First-principles data

| formula | system | functional | remark | result |
|---|---|---|---|---|
| reaction Mo((CH3)3CN)2Cl2* → Mo(CH3C(CH2)(CH3)N)((CH3)3CN)Cl2* + H* on Mo(110) precovered with 3.4 C2H5 per nm² | A = 1.75 nm² | RPBE//rev-vdW-DF2 | - | apparent activation energy relative to the gas-phase reactant 1.33 eV; ETS(covered) − ETS(clean), both relative to the gas phase 2.79 eV |
| elementary step HCl* → Cl* + H* on the Si-terminated IrSi(011) surface in the b < a < c axis setting, bearing 12.7 pre-adsorbed F per nm² | A = 1.57 nm² | rev-vdW-DF2 | this method missed its lab check on clean surfaces' barriers; the layer has a lower arrangement that the search missed; the surface itself rearranges; counts from the reactant's rearranged layer; the search may have missed a lower arrangement of the layer; may include a further rebuilding of the surface; the layer is metastable; any barrier to entering the layer is left out; only an estimate, as no saddle converged; the top lies below the separated reactants or products | apparent activation energy relative to the gas-phase reactant -0.18 eV |